{"formula": "ZrPbF₆", "case": "thin (110)-oriented layer, roughly 9 Å in thickness, outermost F sites occupied by Cl", "xc": "WC", "EA [eV]": 3.6}
{"formula": "orthorhombic GeSi₇C₇Sn", "sg": "No. 25", "case": "Cᵢ[0], relative to the pure elements, supercell of 32 atoms", "xc": "PBEsol", "remark": "doubtful", "ΔE_f [eV]": 3.2}